Ag2GaAlO4 (P-3m1), at 300 K; DFT-r2SCAN; cubic force at classical thermal amplitudes (% of harmonic) 16; percentage contribution of four-phonon processes to the scattering of heat-carrying phonons 12; percentage contribution of tunneling to thermal conductivity 1
Ge₅La₂Ru₃ (Ibam, #72), n-type carriers; HSE06 with spin–orbit coupling; Seebeck coefficient at 900 K and a carrier concentration of 1e+18 cm⁻³ 4 μV K⁻¹; Seebeck coefficient at 900 K and a carrier concentration of 1e+19 cm⁻³ 4 μV K⁻¹; Seebeck coefficient at 900 K and a carrier concentration of 1e+20 cm⁻³ 0 μV K⁻¹; Seebeck coefficient at 900 K and a carrier concentration of 1e+21 cm⁻³ -22 μV K⁻¹
15R-zinc sulfide, hole transport; r2SCAN with spin–orbit coupling; Seebeck coefficient at 300 K and a carrier concentration of 1e+18 cm⁻³ 554 μV K⁻¹; Seebeck coefficient at 300 K and a carrier concentration of 1e+19 cm⁻³ 359 μV K⁻¹; Seebeck coefficient at 300 K and a carrier concentration of 1e+20 cm⁻³ 179 μV K⁻¹; Seebeck coefficient at 300 K and a carrier concentration of 1e+21 cm⁻³ 60 μV K⁻¹
AgAlSeTe (Cc, #9), temp. 300 K; r2SCAN+rVV10; lattice thermal conductivity κ_L 0.98 W/(m·K); phonon thermal conductivity of the isotopically pure crystal 0.98 W/(m·K); lattice thermal conductivity including grain-boundary scattering (100 nm grains) 0.72 W/(m·K); lattice thermal diffusivity (D_lat) 0.68 mm²/s; isochoric heat capacity per unit volume 1.43 MJ/(m³ K); heat-capacity-weighted anharmonic linewidth-to-frequency ratio in percent 3.9
Ho2Pd2Pb (P4/mbm); DFT-r2SCAN; Eliashberg coupling constant λ 0.40; relative contribution of the three lowest phonon branches to λ 21 %; critical temperature for superconductivity with the 4f electrons treated as nonmagnetic 0.15 K; T_c (anisotropic gap, no 4f moments) 0.21 K; McMillan T_c neglecting 4f magnetic moments 0.18 K; critical temperature T_c from the Allen–Dynes formula with the 4f electrons treated as nonmagnetic 0.18 K
Ag2NiF4 (Pbam); r2SCAN+U; mean Ag on-site force constant 62 N/m; mean Ni on-site force constant 238 N/m; mean F on-site force constant 93 N/m
Se₄Tl₃V (I4̄3m, #217); r2SCAN+rVV10; maximum phonon frequency 381 cm⁻¹; frequency of the uppermost LO branch as q → 0 381 cm⁻¹; arithmetic mean of the phonon frequencies 114 cm⁻¹; Debye temperature from the mean phonon frequency 219 K; max. phononic bandgap width 137 cm⁻¹; phonon zero-point energy E_ZP 21.2 meV per atom
famatinite-type AsCu₃Se₄, hole transport; r2SCAN with spin–orbit coupling (remark: The undoped crystal's own electrons and holes change the coefficient by 10 μV/K or more up to 10²¹ per cm³ at 300 K, up to 10²¹ at 600 K and up to 10²¹ at 900 K, and the second set's often at heavier doping and lower temperature too. Those values hang on the overlap, and on giving electrons and holes the same relaxation time. r2SCAN can close a real gap. HSE06 gives these bands no gap); Seebeck coefficient at 300 K and a carrier concentration of 1e+18 cm⁻³ 22 μV K⁻¹; Seebeck coefficient at 300 K and a carrier concentration of 1e+19 cm⁻³ 22 μV K⁻¹; Seebeck coefficient at 300 K and a carrier concentration of 1e+20 cm⁻³ 22 μV K⁻¹; Seebeck coefficient at 300 K and a carrier concentration of 1e+21 cm⁻³ 23 μV K⁻¹
BaCr₂La₂O₇ (I4/mmm, #139), temp. 300 K; r2SCAN+U; median mean free path of heat-carrying phonons 61 nm; thermal-conductivity-weighted median phonon group velocity 3.5 km/s; median τ of heat-carrying phonons 18 ps
O₆RuSrTe (P312, #149); DFT-r2SCAN; maximum phonon frequency 702 cm⁻¹; frequency of the uppermost LO branch as q → 0 696 cm⁻¹; arithmetic mean of the phonon frequencies 360 cm⁻¹; Debye temperature from the mean phonon frequency 691 K; max. phononic bandgap width 42 cm⁻¹; phonon zero-point energy E_ZP 66.9 meV per atom
ordered Hg₀.₅Zn₀.₅S (Cm, #8); DFT-r2SCAN (remark: signs depend on the cell's orientation); r42 8.88 pm/V; r11 -7.98 pm/V; r23 4.62 pm/V; r62 4.46 pm/V; r31 4.31 pm/V; r21 3.41 pm/V
TlCdBr3 (Pnma); r2SCAN+rVV10; distance to the convex hull 0.0 meV per atom; cohesive energy 2.66 eV/atom; mass density 6.28 g cm⁻³; formation energy E_f calculated with spin–orbit coupling (SOC) -0.995 eV/atom
S₃SbY (P2₁/m, #11), n-type carriers; r2SCAN with spin–orbit coupling (remark: The undoped crystal's own electrons and holes change the coefficient by 10 μV/K or more up to 10¹⁸ per cm³ at 900 K, and the second set's often at heavier doping and lower temperature too. Those values hang on the gap, and on giving electrons and holes the same relaxation time. r2SCAN usually makes a gap too narrow. HSE06 gives these bands a gap of 1.36 eV); Seebeck coefficient at 600 K and a carrier concentration of 1e+18 cm⁻³ -647 μV K⁻¹; Seebeck coefficient at 600 K and a carrier concentration of 1e+19 cm⁻³ -448 μV K⁻¹; Seebeck coefficient at 600 K and a carrier concentration of 1e+20 cm⁻³ -250 μV K⁻¹; Seebeck coefficient at 600 K and a carrier concentration of 1e+21 cm⁻³ -58 μV K⁻¹
Y2VO4(AsO4) (I-4m2), electrons; r2SCAN with spin–orbit coupling; Seebeck coefficient at 900 K and a carrier concentration of 1e+18 cm⁻³ -753 μV K⁻¹; Seebeck coefficient at 900 K and a carrier concentration of 1e+19 cm⁻³ -555 μV K⁻¹; Seebeck coefficient at 900 K and a carrier concentration of 1e+20 cm⁻³ -358 μV K⁻¹; Seebeck coefficient at 900 K and a carrier concentration of 1e+21 cm⁻³ -170 μV K⁻¹
perovskite potassium magnesium hydride, n-type carriers; r2SCAN with spin–orbit coupling; maximum S²σ/τ at 300 K 2.5 ×10¹⁰ W/(m K² s); maximum S²σ/τ at 600 K 7.0 ×10¹⁰ W/(m K² s); maximum S²σ/τ at 900 K 13 ×10¹⁰ W/(m K² s)
spinel MnCr2S4 (Fd-3m); r2SCAN and HSE06; largest ω_LO among the polar modes 390 cm⁻¹